Calculated properties

bare Ru(0001), reaction [CH3S]* + HfCl4 → Cl* + [CH3S]HfCl3 at a full inhibitor layer of methanethiol (bound by MeSH → CH3S* + ½ H2; 6.3 per nm²), 1.57 nm² cell by rev-vdW-DF2//r2SCAN+rVV10 (remark: not checked against measurements; a higher saddle may lie on the way; from a constrained structure, not a true saddle) → saddle-point energy relative to the isolated reactants -0.14 eV, activation energy from the adsorbed state 0.61 eV